CrTeSe4 (C2/m) | HSE06 | computed direct gap E_g^dir: 0.41 eV
HgRb2Te2 (Ibam) | HSE06 | computed direct gap E_g^dir: 2.19 eV | computed fundamental gap including spin–orbit effects: 1.82 eV | computed minimum direct band gap with spin-orbit coupling: 1.94 eV